Crystal & Symmetry & Method & Remark & Formation energy [eV/atom] & experimental value \\
\hline
L12 Zn$_3$Ti & - & r2SCAN+rVV10//rev-vdW-DF2 & not checked against measurements & -0.23 & - \\
VF4 & P21/c & rev-vdW-DF2 & not checked against measurements; has imaginary modes; open d shells are described poorly without a U & -2.88 & formation enthalpy = -1340 kJ/mol \\